Simulation summary

compound & system & functional & remark & lowest removal energy found among the sites, with any ligands supplied by the surface [eV] \\
\hline
F/Si(100), coverage 1.7 F nm⁻², adsorbed on the clean p(2×2) buckled-dimer reconstruction & removal of one surface atom as SiF(g), cell area 1.18 nm² & rev-vdW-DF2//r²SCAN+rVV10 & not checked against measurements; an upper bound & 5.38 \\